First-principles data

crystal	case	method	remark	¹⁷O QCC (C_Q) [MHz]
non-crystalline InGaZnO4 formed by cooling at 3 kelvin per picosecond	O atom (bonded to 1 In, 1 Ga and 1 Zn; 2.29 Å from the defect) at interstitial H (charge -1; as a hydroxyl; nearest metals Ga at 2.4 Å, Ga at 2.5 Å, Zn at 2.5 Å, Ga at 2.8 Å and In at 2.8 Å)	LAK on r2SCAN geometries	such values missed their lab check; a learned potential made the glass; the structure isn't a minimum in HSE06; metals trap two of the electrons, and in HSE06 such forms are almost never as stable as charge +1; includes a lasting rearrangement of the glass	5.50